DFT results

compound  case  method  log10 of the backward rate constant in s⁻¹ (300 °C, per site at unit coverages)
O<sub>2</sub>(ads) → 2 O(ads) on the Ru(10-15) surface with a preadsorbed dmbd coverage of 1.2 nm⁻²  1.69 nm² cell, dmbd: 2,3-dimethylbutadiene  harmonic transition-state theory on RPBE//rev-vdW-DF2  -17.5